Computed values

Crystal; Space group; System; Theory; Result
CuInSe2; P-4m2; +2% biaxial strain in the (001) plane, other dimensions held; r²SCAN; "mean distance to the closest neighbouring atom 2.509 Å; smallest first-neighbour distance of selenium 2.462 Å; maximum distance from Se to its first-shell neighbors 2.650 Å"
As4S3Te3; C2/m; constrained to the Sb4S3Te3 lattice; PBE+D3(BJ); "mean distance to the closest neighbouring atom 2.652 Å; average As-site bond length (6 nearest neighbors) 2.819 Å"
GeSiO4; P2_1; -1.5% (001) biaxial strain, out-of-plane dimension fixed; GGA-PBEsol; "mean distance to the closest neighbouring atom 1.665 Å; smallest first-neighbour distance of germanium 1.744 Å; maximum distance from Ge to its first-shell neighbors 1.756 Å"
Re3Se5S; -; nanosheet; GGA-PBE; "mean distance to the closest neighbouring atom 2.478 Å; out-of-plane distance between the outermost atoms 3.637 Å; a 5.708 Å; average Re-site bond length (6 nearest neighbors) 2.534 Å"
FeNi3B4; Cm; +2.25% [010]/[001] shear strain; GGA-PBEsol; "mean distance to the closest neighbouring atom 1.929 Å; smallest first-neighbour distance of iron 2.048 Å; maximum distance from Fe to its first-shell neighbors 2.146 Å"
TlBe2BO3F2; R32; on the lattice of CsBe2BO3F2; GGA-PBE; "mean distance to the closest neighbouring atom 1.648 Å; average Tl-site bond length (6 nearest neighbors) 2.997 Å"
MgZn2O3; Cm; uniaxial [100] strain of +2.4%, laterally clamped; GGA-PBE; "mean distance to the closest neighbouring atom 2.007 Å; smallest first-neighbour distance of magnesium 1.991 Å; maximum distance from Mg to its first-shell neighbors 2.017 Å"
GeSb2Te4; -; nanosheet; rev-vdW-DF2; "mean distance to the closest neighbouring atom 2.981 Å; out-of-plane distance between the outermost atoms 11.15 Å; a 4.244 Å; average first-shell bond length around the Te site 3.041 Å"
HfSi2O6; C222; +2.4% [100]/[001] shear strain; GGA-PBEsol; "mean distance to the closest neighbouring atom 1.657 Å; smallest first-neighbour distance of silicon 1.620 Å; maximum distance from Si to its first-shell neighbors 1.626 Å"
GaAlAs2; P3m1; on the lattice of GaAlP2; GGA-PBEsol; "mean distance to the closest neighbouring atom 2.361 Å; average As-site bond length (4 nearest neighbors) 2.363 Å"
Pb3HfZrNbO9; P3m1; constrained to the Pb3HfZrTiO9 lattice; GGA-PBEsol; "mean distance to the closest neighbouring atom 2.119 Å; average Nb-site bond length (6 nearest neighbors) 1.997 Å"
wurtzite SiGe; P63mc; +3% biaxial strain in the (0001) plane, other dimensions held; GGA-PBEsol; "mean distance to the closest neighbouring atom 2.432 Å; smallest first-neighbour distance of germanium 2.432 Å; maximum distance from Ge to its first-shell neighbors 2.448 Å"
AlN; -; nanosheet; GGA-PBE; "mean distance to the closest neighbouring atom 1.807 Å; out-of-plane distance between the outermost atoms 0.000 Å; a 3.129 Å; average Al-site bond length (3 nearest neighbors) 1.807 Å"
CrVAs2Cl2; P-6m2; constrained to the CrTaAs2Cl2 lattice; rev-vdW-DF2; "mean distance to the closest neighbouring atom 2.436 Å; average V-site bond length (6 nearest neighbors) 2.500 Å"
CuSbBr4; -; sheet; GGA-PBEsol; "mean distance to the closest neighbouring atom 2.697 Å; out-of-plane distance between the outermost atoms 3.498 Å; a 3.863 Å; unit cell dimension b 6.919 Å; average Cu-site bond length (6 nearest neighbors) 2.711 Å"
Ta3W2Al5; P4/mmm; on the lattice of Ta3W2Ru5; GGA-PBEsol; "mean distance to the closest neighbouring atom 2.707 Å; average Al-site bond length (12 nearest neighbors) 2.787 Å"